{"formula": "amorphous InGaZnO₄", "case": "O atom (bonded to 2 In and 2 Zn; 3.12 Å from the defect) at interstitial H (charge +1; as a hydroxyl; nearest metals Ga at 2.3 Å, Zn at 2.4 Å, Zn at 2.6 Å, In at 2.8 Å and In at 2.8 Å)", "xc": "DFT-r2SCAN", "remark": "not checked against measurements; a learned potential made the glass; includes a lasting rearrangement of the glass; without the cell's charged background, about 0.2 eV higher per unit of positive charge; with the core hole its sign may differ", "initial-state O 1s core-level binding energy shift relative to the O average in the defect-free film [eV]": -0.53, "ΔEB(O 1s, initial state) with respect to the same site in the defect-free cell [eV]": -0.45}